First-principles data

According to r2SCAN+rVV10, an F atom (in F4Mo; bonded to Mo, and to Al of the surface; one of 3 alike) of reacted MoF6 (split into F4Mo (on Al) and 2 × F (on Al)) on pristine Al(111) (adsorption density 0.91 nm⁻²) (remark: other products may be lower) has a r(F-Mo) of 2.07 Å, a distance from adsorbate F to the bonded surface Al atom of 1.86 Å and a Δz above the uppermost heavy atom of the adsorbate-free surface of 1.9 Å.
At the r2SCAN+rVV10 level, an F atom (bonded to Mo, and to 2 Hf of the surface) of intact adsorbed MoF6 on HfO₂(001) (monoclinic, clean surface) (adsorption density 0.95 nm⁻²) (remark: the surface is metastable, as it has a lower form; partly dissociated, with a bond stretched by over 18%; at best metastable, as a reacted form is lower; a bond of the surface opens) shows a r(F-Mo) of 2.21 Å, a shortest F–Hf bond length to the surface of 2.23 Å, a longest F–Hf bond length to the surface of 2.49 Å and a Δz above the uppermost heavy atom of the adsorbate-free surface of 0.5 Å.